Task: estimate the r²SCAN result for tetragonal Dy2 Ni2 Sn1 (space group P4/mbm).
Answer: N_5d(E_F) of Dy in states/(eV·Dy atom) 0.57, N_3d(E_F) of Ni in states/(eV·Ni atom) 0.37, N_5s(E_F) of Sn in states/(eV·Sn atom) 0.027 and N_5p(E_F) of Sn in states/(eV·Sn atom) 0.38

Task: estimate the r2SCAN+rVV10 result for monoclinic Ba4 I4 S1 (space group C2/m).
Answer: N_5d(E_F) of Ba in states/(eV·Ba atom) 1.05, N_3p(E_F) of S in states/(eV·S atom) 0.037 and N_5p(E_F) of I in states/(eV·I atom) 0.049

Q: What does r²SCAN give for trigonal Ag3 Ga1 Zn7 (space group P3m1)?
A: The N_4d(E_F) of Ag in states/(eV·Ag atom) is 0.030, the N_3d(E_F) of Zn in states/(eV·Zn atom) is 0.008, the N_4s(E_F) of Ga in states/(eV·Ga atom) is 0.088 and the N_4p(E_F) of Ga in states/(eV·Ga atom) is 0.33.

Q: What does r²SCAN give for Zn3Ga (space group I4/mmm)?
A: The N_3d(E_F) of Zn in states/(eV·Zn atom) is 0.010, the N_4s(E_F) of Ga in states/(eV·Ga atom) is 0.071 and the N_4p(E_F) of Ga in states/(eV·Ga atom) is 0.37.

Q: What does r2SCAN+rVV10 give for trigonal Cm2SiI2 (space group P-3m1)?
A: The N_6d(E_F) of curium in states/(eV·Cm atom) is 0.16, the N_5f(E_F) of curium in states/(eV·Cm atom) is 0.010, the N_3p(E_F) of Si in states/(eV·Si atom) is 0.15 and the N_5p(E_F) of I in states/(eV·I atom) is 0.040.

Q: What does r²SCAN give for rhombohedral Ga2 Mg1 Ru1 Sc4 (space group R-3m)?
A: The N_3d(E_F) of Sc in states/(eV·Sc atom) is 0.62, the N_4d(E_F) of Ru in states/(eV·Ru atom) is 0.31, the N_4s(E_F) of Ga in states/(eV·Ga atom) is 0.017 and the N_4p(E_F) of Ga in states/(eV·Ga atom) is 0.17.

Task: estimate the r²SCAN result for hexagonal La3 P5 Sc1 (space group P63/mcm).
Answer: N_5d(E_F) of La in states/(eV·La atom) 0.075, N_4f(E_F) of La in states/(eV·La atom) 0.058, N_3d(E_F) of Sc in states/(eV·Sc atom) 0.099 and N_3p(E_F) of P in states/(eV·P atom) 0.37

Q: What does r²SCAN give for rhombohedral Al1 Cr1 Fe1 Mn1 (space group R3m)?
A: The N_3d(E_F) of Cr in states/(eV·Cr atom) is 0.46, the N_3d(E_F) of Mn in states/(eV·Mn atom) is 0.50, the N_3d(E_F) of Fe in states/(eV·Fe atom) is 0.66 and the N_3p(E_F) of Al in states/(eV·Al atom) is 0.13.

Task: estimate the r²SCAN result for orthorhombic Mo1 Nb1 Ti1 (space group Fmm2).
Answer: N_3d(E_F) of Ti in states/(eV·Ti atom) 1.49, N_4d(E_F) of Nb in states/(eV·Nb atom) 0.88 and N_4d(E_F) of Mo in states/(eV·Mo atom) 0.69

Task: estimate the r²SCAN result for PrZn2Al2 (space group I4/mmm).
Answer: N_5d(E_F) of Pr in states/(eV·Pr atom) 0.67, N_3d(E_F) of Zn in states/(eV·Zn atom) 0.011 and N_3p(E_F) of Al in states/(eV·Al atom) 0.19

Q: What does r²SCAN give for orthorhombic O4 Pt1 Ru1 (space group Cmmm)?
A: The N_5d(E_F) of Pt in states/(eV·Pt atom) is 0.045, the N_4d(E_F) of Ru in states/(eV·Ru atom) is 0.15 and the N_2p(E_F) of O in states/(eV·O atom) is 0.034.

Task: estimate the r²SCAN result for orthorhombic Cu1 Mg1 Pd14 (space group Amm2).
Answer: N_4d(E_F) of Pd in states/(eV·Pd atom) 1.08 and N_3d(E_F) of Cu in states/(eV·Cu atom) 0.21